DFT results

Formula & Symmetry & Theory & Isotropic aggregate VS [km/s] & Debye temperature from elastic constants [K] \\
\hline
Zr7TaCo2Ni2 & Cmm2 & MACE-MPA-0 (machine-learned potential) & 2.076 & 265.8 \\
triclinic Mg₂Pb₆Te₅SSe₂ & P1 & MACE-MPA-0 (machine-learned potential) & 1.499 & 156.7 \\